{"compound": "rutile TiO₂ with 2 Ti replaced by Nd and 1 oxygen vacancy in a supercell of 8 formula units", "system": "most stable of the configurations considered, sp. gr. P1, a ≤ b (ideal rutile axes), single domain at 0 K, cell fixed at its stress-free shape and volume", "method": "DFT-LDA", "remark": "the same calculation in r2SCAN+rVV10 missed its lab check; the rutile cell is partly reconstructed; undoped rutile TiO2 comes out much too soft", "c-axis relative permittivity between −1 and +1 MV/cm": 30.4, "P_ind (1 MV/cm, c axis, stiffer polarity) [μC/cm²]": 2.57, "electrostatic energy density stored under a c-axis field of 1 MV/cm in the stiffer sense [J/cm³]": 1.27, "field-induced polarisation along c at 1 MV/cm, softer sense [μC/cm²]": 2.64, "U_stored (E = 1 MV/cm, E ∥ c, softer polarity) [J/cm³]": 1.32}
{"compound": "TiO₂ in the rutile structure", "system": "epitaxial (111) film retaining 50% of the pseudomorphic strain on RhO₂, space group C2/m, indexed on the ideal rutile cell with a ≤ b, monodomain, fixed strain, T = 0 K", "method": "r²SCAN+rVV10 with PBEsol's Born charges and ε∞", "remark": "this method missed its lab check; its symmetry isn't settled; undoped rutile TiO2 comes out much too soft", "effective dielectric constant perpendicular to the film plane over a ±1 MV/cm field range": 277, "through-thickness polarization induced by a 1 MV/cm field [μC/cm²]": 24.47, "out-of-plane energy storage density at 1 MV/cm [J/cm³]": 10.26}
{"compound": "perovskite CaTiO3 with 4 Zr for Ti in 8 formula units", "system": "one quasi-random cell, stress-free, space group P1, pseudocubic axes a ≤ b ≤ c, single domain at 0 K and fixed strain", "method": "DFT-LDA", "remark": "the same calculation in r2SCAN+rVV10 missed its lab check; the cell is polar, so this may be a frozen ferroelectric's response; r2SCAN+rVV10 overestimates undoped CaTiO3's permittivity", "effective dielectric constant along the a axis over a ±1 MV/cm field range": 68.4, "P_ind at 1 MV/cm along the less polarizable of +a and −a [μC/cm²]": 5.85, "energy storage density at 1 MV/cm along the a axis, in the stiffer sense [J/cm³]": 2.81, "induced polarization P_ind (1 MV/cm, E ∥ a, softer sense) [μC/cm²]": 6.09, "W_st (1 MV/cm, E ∥ a, softer sense) [J/cm³]": 3.00}
{"compound": "TiO₂ in the rutile structure", "system": "(101) film strained 50% of the way to the lattice of WO2, space group P1, the ideal rutile cell's axes, single domain at 0 K and fixed strain", "method": "r²SCAN+rVV10 with PBEsol's Born charges and ε∞", "remark": "this method missed its lab check; the field probably drives it into or near another form; its symmetry isn't settled; undoped rutile TiO2 comes out much too soft", "effective dielectric constant perpendicular to the film plane over a ±1 MV/cm field range": 320, "electric-field-induced polarisation at 1 MV/cm along the stiffer of the two film-normal directions [μC/cm²]": 25.05, "out-of-plane W_st at 1 MV/cm (stiffer field polarity) [J/cm³]": 14.75}
{"compound": "anatase TiO2 with 2 Ga for Ti and 1 Mo for Ti in 16 formula units", "system": "lowest arrangement found, stress-free, space group P-4m2, the ideal anatase cell's axes a ≤ b, single domain at 0 K and fixed strain", "method": "r²SCAN+rVV10 with PBEsol's Born charges and ε∞", "remark": "this method missed its lab check", "b-axis large-signal dielectric constant κ for a ±1 MV/cm field swing": 47.3, "P(1 MV/cm) − P(0) along b [μC/cm²]": 4.10, "W_st (1 MV/cm, E ∥ b) [J/cm³]": 2.05}
{"compound": "anatase-type TiO₂", "system": "(112) film, 0% epitaxial strain, I41/amd phase, ideal anatase axes, a ≤ b, monodomain, at constant strain and T = 0 K", "method": "r²SCAN+rVV10 with PBEsol's Born charges and ε∞", "remark": "this method missed its lab check", "effective dielectric constant perpendicular to the film plane over a ±1 MV/cm field range": 50.2, "through-thickness polarization induced by a 1 MV/cm field [μC/cm²]": 4.36, "out-of-plane energy storage density at 1 MV/cm [J/cm³]": 2.17}
{"compound": "4-formula-unit SrTiO₃ perovskite supercell with 1 Hf substituted for Ti", "system": "single-domain (001) thin film, -1% in-plane biaxial strain, P1 structure, pseudocubic notation with a ≤ b, 0 K, strain held fixed", "method": "DFT-LDA", "remark": "the same calculation in r2SCAN+rVV10 missed its lab check; functionals give different space groups; for one orientation of the dopants; the cell is polar, so this may be a frozen ferroelectric's response; omits the quantum motion that keeps real SrTiO3 non-polar", "effective dielectric constant perpendicular to the film plane over a ±1 MV/cm field range": 52.3, "electric-field-induced polarisation at 1 MV/cm along the stiffer of the two film-normal directions [μC/cm²]": 3.80, "out-of-plane W_st at 1 MV/cm (stiffer field polarity) [J/cm³]": 1.85}
{"compound": "TiO₂ (anatase, 8 f.u. cell, 4 Zr in place of Ti)", "system": "P21, one SQS relaxed to σ_ij = 0, ideal anatase frame with a ≤ b, single domain, 0 K, constant strain", "method": "DFT-LDA", "remark": "the same calculation in r2SCAN+rVV10 missed its lab check; functionals disagree on how polar it is", "b-axis large-signal dielectric constant κ for a ±1 MV/cm field swing": 65.9, "induced polarisation along the b axis at 1 MV/cm, in the stiffer sense [μC/cm²]": 4.52, "charged energy density for a b-axis field of 1 MV/cm with the dielectrically stiffer polarity [J/cm³]": 1.90, "b-axis polarisation at 1 MV/cm relative to zero field (softer sense) [μC/cm²]": 6.99, "energy-storage density W at E = 1 MV/cm (E ∥ b, softer polarity) [J/cm³]": 2.65}